Crystal; System; Functional; Remark; Density of states at the Fermi level in cation plane 1 [per eV per cation]; Density of states at the Fermi level in cation plane 2 [per eV per cation]; Density of states at the Fermi level in cation plane 3 [per eV per cation]; Density of states at the Fermi level in cation plane 4 [per eV per cation]; Density of states at the Fermi level in cation plane 5 [per eV per cation]; Density of states at the Fermi level in cation plane 6 [per eV per cation]
short-circuited TiN(111)/Hf0.5Zr0.5O2(001)/TiN(111) capacitor with a polar Pca2_1 film and Ti-terminated electrodes; 8 cation planes thick, ordered alloy, rock-salt TiN strained to fit the film, abrupt single-domain model, polarization counted from cubic fluorite, with Nb in place of the metal of the electrode's first plane at its top interface, polarized away from the top interface, planes counted from the interface that the polarization points away from; r²SCAN+rVV10; "not checked against measurements; the film became distorted at an interface"; 0.15; 0.012; 0.00086; 0.00026; 0.0012; 0.016
metal-ferroelectric-metal stack of (111)-oriented Pca2_1 Hf0.5Zr0.5O2 and Rh(111) electrodes at zero bias; 6 cation planes thick, ordered alloy, fcc Rh strained to fit the film, abrupt single-domain model, polarization counted from cubic fluorite, with 1/2 O added for each outermost cation at its top interface, polarized away from the top interface, planes counted from the interface that the polarization points away from; r²SCAN+rVV10; not checked against measurements; 0.022; 0.0013; 8.5e-05; 0.00018; 0.0040; 0.070
metal-ferroelectric-metal stack of (111)-oriented Pca2_1 Hf0.5Zr0.5O2 and Pt(111) electrodes at zero bias; 6 cation planes thick, ordered alloy, fcc Pt strained to fit the film, abrupt single-domain model, polarization counted from cubic fluorite, with 1/2 O removed and 1/2 N added for each outermost cation at its top interface, polarized toward the top interface, planes counted from the interface that the polarization points away from; r²SCAN+rVV10; "not checked against measurements; an electrode reconstructed"; 0.033; 0.0021; 0.00012; 0.00013; 0.0025; 0.055
t-PbZr0.5Ti0.5O3(001) (space group P4mm) between TiC(001) electrodes in short circuit; 16 cation planes thick, ending in (Zr,Ti)O2 below and PbO above, ordered alloy, rock-salt TiC strained to fit the film, abrupt single-domain model, polarized toward the top interface, planes counted from the interface that the polarization points away from; r²SCAN+rVV10; "not checked against measurements; the electrode is strained by up to 7.7%"; 0.0067; 0.00021; 0.00011; 1.4e-05; 2.7e-06; 1.8e-06
orthorhombic (Pca2_1) HfO2(001) ferroelectric capacitor with Mo(110) electrodes at zero bias; 8 cation planes thick, bcc Mo strained to fit the film, abrupt single-domain model, polarization counted from cubic fluorite, with 1/2 O removed and 1/2 N added for each outermost cation at its top interface, polarized away from the top interface, planes counted from the interface that the polarization points away from; r²SCAN+rVV10; not checked against measurements; 0.096; 0.0056; 0.00026; 2e-05; 4.5e-05; 0.00061